DFT results

compound, space group, case, method, remark, substitution energy [eV]
tetragonal STO, -, "Ca-on-Ti substitution (Ca_Ti), 1 in 8", PBEsol, doubtful, 6.8
3R β-CuCNS, R3m, "Pt substituting for Cu, 1 in 8", r2SCAN, -, 2.0
BaSrPtO3, "C2/m, No. 12", "Se-on-O substitution (Se_O) (site 2 of 3), 1 in 18", r2SCAN, -, 2.7
RuBi2O6, "C2/m, No. 12", "Ge-on-Bi substitution (Ge_Bi) (8-fold site), 1 in 8", r2SCAN+rVV10, -, -0.2
Ag2TlAlS4, "I-4, No. 82", "Zn-on-Ag substitution (Zn_Ag) (site 1 of 2), 1 in 8", MACE-MPA-0 (machine-learned potential), -, -1.0
MoSTe, -, "Sb-on-Mo substitution (Sb_Mo) (8-fold site) in a sheet, 1 in 12", HSE06, doubtful: it includes the strain energy of another functional's geometry, 5.0
Ge6STe5, "P1, No. 1", "As-on-Te substitution (As_Te) (site 4 of 5), 1 in 10", r2SCAN+SOC, doubtful: it includes the strain energy of another functional's geometry, 0.5
Sr3NbTi2O9, "P-3m1, No. 164", "N-on-O substitution (N_O) (next to 2 Ti), 1 in 27", PBEsol, -, 3.2